Compound & Symmetry & System & Method & Remark & Result \\
\hline
GaP & - & Ge-on-Ga substitution & r2SCAN & - & unpaired-electron count n$_{unp}$ at a net charge of +1 0.0; unpaired-electron count n$_{unp}$ at a net charge of 0 1 \\
Ni in place of one Si atom 2.5 Å below the Si-terminated tetragonal WSi2(112) surface & - & - & r²SCAN+rVV10 on rescaled rev-vdW-DF2 geometries & the same calculation in rev-vdW-DF2 missed its lab check on pure metals; metastable, as a structure with a displaced host atom lies lower & energy of substituting an atom from ferromagnetic solid nickel for silicon, with the removed atom going to solid silicon 1.01 eV; segregation energy ΔE$_{seg}$ referenced to a like site 4.4 Å beneath the surface (negative values favour this site) -0.56 eV \\
Al(hfac) adsorbed on Ru(0001) & - & hfac: hexafluoroacetylacetonate & r²SCAN+rVV10//rev-vdW-DF2 & the same calculation in rev-vdW-DF2 missed its lab check & energy of formation from Al(s), H$_2$O(g), CH$_4$(g), HF(g) and H$_2$(g) 5.95 eV \\
alpha-quartz SiO2 & P3221 & Sn on Si's site next to a vacancy of O, charge +1, spin 1/2, about C1 symmetry, nucleus: Si with 4 O at 1.60 to 1.62 Å, 3.29 Å from the atom with the most spin & DD-PBE0 on HSE06 geometries & this charge is never the stable one & Voronoi spin population of the atom 0.005 electrons \\
TiN(001)/wz-Al$_{0.67}$Sc$_{0.33}$N(0001)/TiN(001) stack in short circuit & - & 8-cation-plane alloy slab with ordered zigzag chains of the minor cation, TiN in the NaCl structure epitaxially strained to the slab, atomically abrupt contacts, no domain walls & LDA on r²SCAN+rVV10 geometries & not checked against measurements; the electrode is strained by up to 5.6%; a band edge is near the Fermi level in r2SCAN+rVV10, so carriers may spill into the film & out-of-plane electric field E$_{film}$ (negative if opposed to the polarization P) -5.5 MV/cm \\
H-terminated Si(100)-(2×1), one H per dimer atom & - & etch step (*Ge)2(*GeH)SiF + HF(g) + H2O(g) → (*Ge)(*GeH)SiF2 + *GeH + H2O(g) (HF breaking the Si-Ge back bond, with H2O as the proton's relay; Ge in place of three of the site's Si neighbours), surface unit cell of 1.18 nm² & r²SCAN+rVV10 & - & length of the Si–F bond formed in the reaction, in the product geometry 1.60 Å; length of the Ge–H bond formed in the reaction, in the product geometry 1.54 Å \\
In-Ga-Zn oxide (amorphous, 2:1:1 metal atomic ratio) & - & O atom (neighbours Ga at 1.86 Å (which has 5 O), Zn at 1.87 Å (4 O), In at 2.05 Å (5 O); 2.51 Å from the defect) at an O vacancy (charge +2; the missing O was bonded to 2 In and 2 Zn; nearest metals Zn at 2.2 Å, Zn at 2.4 Å, In at 2.5 Å, In at 2.7 Å and Ga at 2.9 Å) & HSE06 ΔSCF on r²SCAN geometries & not checked against measurements; a learned potential made the glass; includes a lasting rearrangement of the glass; without the cell's charged background, about 0.2 eV higher per unit of positive charge & E$_B$(O 1s) − ⟨E$_B$(O 1s, defect-free film)⟩ 0.12 eV \\
gas-phase dissociation 4-CF3C6H4NH2⁺ → C6H6N (SMILES Nc1cc[c]cc1) + CF3⁺ & - & parent molecule: 4-(trifluoromethyl)aniline & ωB97M-V//ωB97X-D3(BJ) & not checked against measurements & dissociation energy at 0 K 5.82 eV \\